First-principles data

| crystal | system | method | remark | result |
|---|---|---|---|---|
| otherwise clean silicon (001)-(2×1) surface | reaction Al(CH3)2* → AlCH3* + CH3* (decomposition of an adsorbed fragment; the group's CH3 moves to a surface Si atom that is three or more bonds from its site, and its Al atom bonds to a surface Si atom that is two bonds from its site) at the two atoms of one dimer (Si-Al(CH3)2 and Si-CH3), 2.36 nm² slab cell | transition-state theory on r2SCAN+rVV10 | this method missed its lab check on barriers; a state with two lone dangling bonds may have a lower, spin-polarized form; the surface rearranged as it relaxed | log₁₀ of the first-order rate constant for crossing the barrier from the start of the path, in s⁻¹, at 400 °C 9.6; log₁₀ of the first-order rate constant for crossing the barrier from the start of the path, in s⁻¹, at 600 °C 10.3; log₁₀ of the first-order rate constant for crossing the barrier from the start of the path, in s⁻¹, at 800 °C 10.7; log₁₀ of the first-order rate constant for crossing the barrier from the start of the path, in s⁻¹, at 1000 °C 11.0 |
| alpha-cristobalite SiO2 (101) surface, single silanol coverage 4.9 /nm² | reaction O-Hf(NEtMe)3* + HCOOH → O-Hf(NEtMe)2(O2CH)* + HNEtMe (co-reactant's ligand exchange; following O-H* + Hf(NEtMe)4 → O-Hf(NEtMe)3* + HNEtMe; the grafted Hf is bonded to one O and one OH of the surface), 1.63 nm² slab cell | transition-state theory on ωB97M-V//r2SCAN+rVV10 | r2SCAN+rVV10 missed its lab check on barriers; a higher saddle may lie on the way; a lower path may exist; the saddle may be that of another motion | log₁₀ of the first-order rate constant for reaction from the adsorbed state, in s⁻¹, at 300 °C 7.5; log₁₀ of the first-order rate constant for reaction from the adsorbed state, in s⁻¹, at 400 °C 8.3 |
| otherwise H-passivated Si(001)-2×1 surface | reaction H2O(g) → OH* + H* (dissociative adsorption; OH goes to the Si atom and H to the Ge atom) at the two atoms of one dimer (bare Si and bare Ge), 2.36 nm² slab cell | transition-state theory on ωB97M-V//r2SCAN+rVV10 | r2SCAN+rVV10 missed its lab check on barriers | log₁₀ of the first-order rate constant for reaction from the adsorbed state, in s⁻¹, at 1000 °C 10.9 |
| clean Si(001)-2×1, strained by −3.0% in its plane, with its top layer of Sb | reaction 2 Sb (top layer) → Sb2(g) + a dimer vacancy (desorption of a group V dimer) at the two atoms of one dimer (bare Sb and bare Sb), 2.22 nm² slab cell | transition-state theory on HSE06-D3(BJ)//r2SCAN+rVV10 | not checked against measurements; for the first to leave a perfect terrace; the products lie above the transition state | log k (base 10, s⁻¹), 400 °C -10.6; log k (base 10, s⁻¹), 600 °C -4.7; log k (base 10, s⁻¹), 800 °C -1.0; log k (base 10, s⁻¹), 1000 °C 1.5 |